* amorphous In-Ga-Zn oxide (In:Ga:Zn = 1:3:6), O atom (bonded to 1 Ga and 2 Zn; to 1 Ga and 3 Zn without the defect; 2.89 Å from the defect) at an O vacancy (charge +2; the missing O was bonded to 1 Ga and 3 Zn; nearest metals Zn at 2.2 Å, Ga at 2.3 Å, Zn at 2.5 Å, Zn at 2.6 Å and Ga at 3.1 Å): DFT-r2SCAN (remark: not checked against measurements; a learned potential made the glass; includes a lasting rearrangement of the glass; without the cell's charged background, about 0.2 eV higher per unit of positive charge; with the core hole its sign may differ) O 1s binding energy shift in the initial-state approximation, relative to the O mean in the pristine film 0.19 eV, O 1s binding energy shift in the initial-state approximation, relative to the same atom without the defect -0.16 eV
* amorphous indium gallium zinc oxide with an atomic ratio of In:Ga:Zn = 10:1:1, O atom (bonded to 3 In and 1 Zn; 2.77 Å from the defect) at an O vacancy with one H 3.1 Å away (charge -1; as H on metal; the missing O was bonded to 4 In; the metals nearest to the vacant site are In at 1.7 Å, In at 1.9 Å, In at 2.2 Å, In at 3.1 Å and In at 3.7 Å): DFT-r2SCAN (remark: not checked against measurements; a learned potential made the glass; it may ionize in a larger cell; metals trap two of the electrons, and in HSE06 such forms are almost never as stable as charge +1; without the cell's charged background, about 0.2 eV higher per unit of positive charge; with the core hole its sign may differ) O 1s binding energy shift in the initial-state approximation, relative to the O mean in the pristine film 0.39 eV, O 1s binding energy shift in the initial-state approximation, relative to the same atom without the defect -0.10 eV